First-principles data

| Formula | Case | Theory | Remark | Net Bader charge on the adsorbate [e] | Work function change on adsorption [eV] | Highest harmonic wavenumber of the adsorbate [cm-1] |
|---|---|---|---|---|---|---|
| Ru(C6H6)(chd) adsorbed on Ru(10-15) precovered with 5.9 NH per nm² | 1.69 nm² cell, chd: 1,3-cyclohexadiene | rev-vdW-DF2 | the layer rearranges into a higher form than its reference, and a lower one may exist; the search may have missed a lower arrangement of the layer | -0.36 | -0.25 | 3081 |